Calculated properties

aluminium nitride (AlN) in F-43m, no. 216 by TPSS → polycrystalline shear modulus in the Voigt-Reuss-Hill approximation 121.2 GPa, Young's modulus E in the Hill approximation 302.7 GPa, c11 287.9 GPa, c12 157.1 GPa, c44 183.0 GPa [lab value: AlN (P63mc): shear modulus 130.8 GPa, Young's modulus 330 GPa (substrate ceramic)]
ordered Cd0.5Zn0.5Te in R3m, no. 160 by GGA-PBEsol → polycrystalline shear modulus in the Voigt-Reuss-Hill approximation 17.82 GPa, Young's modulus E in the Hill approximation 47.21 GPa, c11 71.17 GPa, c12 31.78 GPa, c13 29.34 GPa